Simulation summary

At the r²SCAN+rVV10 level, the reaction GaCH3* → Ga* + CH3* (decomposition of an adsorbed fragment; the group's CH3 moves to a surface Ge atom that is two bonds from its site) bridging the two atoms of one dimer (Ge and Ge) on otherwise clean Ge(001)-2×1 (2.56 nm² cell) (remark: this method missed its lab check on barriers; the surface rearranged as it relaxed) shows an activation barrier relative to the start of the reaction pathway of 0.96 eV and a reverse activation barrier Ea(rev) of 1.56 eV.
At the HSE06 on r²SCAN geometries level, an O atom (bonded to 1 Ga and 2 Zn; 2.51 Å from the defect) at an O vacancy (charge +2; the missing O was bonded to 1 Ga and 3 Zn; nearest metals Zn at 2.0 Å, Zn at 2.4 Å, Zn at 2.6 Å, Ga at 2.6 Å and Zn at 3.0 Å) in amorphous Ga-Zn oxide (Ga:Zn = 1:5) (remark: such values missed their lab check; a learned potential made the glass) shows a C_Q (e²qQ/h) of ¹⁷O of 3.51 MHz.
At the r²SCAN ΔSCF on r²SCAN+rVV10 geometries level, an O atom (bonded to H and C, and to Al of the surface; donating an H bond to O) of intact adsorbed EtOH on bare α-Al₂O₃ (11̄02) substrate (adsorbed at an areal density of 0.82/nm²) shows an O 1s binding energy (referenced to the vacuum level of the adsorbate-free surface, calibrated to one measured line) of 538.63 eV, an O 1s core-level shift with respect to the substrate line of 2.62 eV, an O 1s BE shift from the substrate line (initial-state part only) of 1.94 eV and an O 1s core-level shift from the substrate line (final-state part only) of 0.68 eV.
According to DFT (PBEsol), the band of the torsion of OH bonded to Si (2 modes per cell) at the reacting site before the step O-H* + MoO2Cl2 → O-MoO2Cl* + HCl on silicon (111) surface terminated with one OH group per outermost atom (cell area 1.2 nm²) (remark: an idealized termination; less sure, as it couples to atoms that were held) has an intensity-weighted ⟨ν̃_harm⟩ of 323 cm⁻¹.
At the HSE06 on r²SCAN geometries level, a Zn atom (bonded to 4 O at 1.88 to 2.08 Å) in amorphous In-Ga-Zn oxide (In:Ga:Zn = 1:4:1) (defect-free, quenched sample 6) (remark: such values missed their lab check; a learned potential made the glass) shows a ⁶⁷Zn quadrupole coupling constant (C_Q) of -27.1 MHz.
According to ωB97M-V//ωB97X-D3(BJ), the gas-phase proton-transfer reaction SiCl(CH₃)₂(OH) + H₂O → SiCl(CH₃)(OH)₂ + CH₄ (remark: this method missed its lab check on activation energies) has an enthalpy barrier at 298 K with respect to the free reactants on the singlet potential energy surface of 159.3 kJ/mol.
At the G0W0@ωB97X-D3(BJ)//ωB97X-D3(BJ) level, gaseous ScH(iPr)2 (name: hydridodiisopropylscandium) (remark: not checked against measurements) shows a BE of occupied level 1 (levels counted from the highest, degeneracies grouped) of 7.8 eV, a BE of occupied level 2 (levels counted from the highest, degeneracies grouped) of 7.9 eV, a BE of occupied level 3 (levels counted from the highest, degeneracies grouped) of 8.8 eV, a BE of occupied level 4 (levels counted from the highest, degeneracies grouped) of 12.3 eV, a BE of occupied level 5 (levels counted from the highest, degeneracies grouped) of 12.4 eV and a BE of occupied level 6 (levels counted from the highest, degeneracies grouped) of 14.0 eV.
At the G0W0@ωB97X-D3(BJ)//ωB97X-D3(BJ) level, gaseous BH(NH3) (name: amminehydridoboron) (remark: not checked against measurements; a ground state's spin is unsure) shows a BE of occupied level 5 (levels counted from the highest, degeneracies grouped) of 30.5 eV.
At the harmonic transition-state theory on r²SCAN+rVV10//rev-vdW-DF2 level, CH₃CH₂OH(ads) → CH₂CH₂OH(ads) + H(ads) on the Pt(111) surface (remark: the same calculation in rev-vdW-DF2 missed its lab check on barriers) shows a log10(kf/s⁻¹) at 200 °C of 5.8, a log10(kf/s⁻¹) at 300 °C of 6.9, a log10(kf/s⁻¹) at 400 °C of 7.6, a log10 of the site-normalized backward rate constant in s⁻¹ at unit coverages, 300 °C of 4.6 and a log10 of the reactive sticking probability at 300 °C of -2.1.
At the PBEsol ΔSCF on r²SCAN+rVV10 geometries level, a Mo atom (bonded to 5 Cl, and to 3 Rh of the surface) of intact adsorbed MoCl5 on pristine rhodium (111) substrate (adsorbed at an areal density of 1.01/nm²) (remark: its lab check passed, but had no case like this; includes a rearrangement of the slab; its calibration, in a metal, may not carry over; about the mean of a spin-split line; less sure for a transition metal in a compound) shows a Mo 3d5/2 core-level binding energy (CLBE, Fermi-level reference, aligned to one measured peak) of 228.58 eV.
According to r²SCAN + Landauer transport, Co on the Ni site at the Σ3 (111)[11̄0] symmetric tilt grain boundary of CsCl-type NiAl (areal solute density 7.04 atoms/nm²) (remark: this method missed its lab check on pure metals' clean boundaries; what a magnetic solute adds depends strongly on the functional; the functionals differ on the solute's moment; may not be converged) has a solute-induced increase in specific grain boundary resistance of 0.473 fΩ m², a specific resistance (resistance × area) of 1.17 fΩ m², a mean electron reflectance of 55.9 % and a Landauer conductance per unit area of 0.4765 ×10¹⁵ S/m².
At the level of a collision-limit estimate on PBE0-D3(BJ), the gas-phase reaction TaCl4(Me-amd) → TaCl3(Me-amd) + Cl (Me-amd: N,N'-dimethylacetamidinato) (remark: not checked against measurements) shows a log₁₀ of the upper-bound high-pressure-limit rate coefficient in s⁻¹ at 200 °C of -23.7, a log₁₀ of the upper-bound high-pressure-limit rate coefficient in s⁻¹ at 300 °C of -16.6 and a log₁₀ of the upper-bound high-pressure-limit rate coefficient in s⁻¹ at 400 °C of -11.6.